| crystal | symmetry | theory | result |
|---|---|---|---|
| cadmium hydrazinium sulfate | P-1 | r2SCAN+rVV10 | minimum nitrogen–hydrogen bond distance d_min 1.02 angstrom; minimum sulfur–oxygen bond distance d_min 1.48 angstrom; minimum cadmium–oxygen bond distance d_min 2.30 angstrom |
| CaLa4Se5 | I4/m | r2SCAN+rVV10 | minimum calcium–selenium bond distance d_min 2.94 angstrom; minimum lanthanum–selenium bond distance d_min 3.02 angstrom |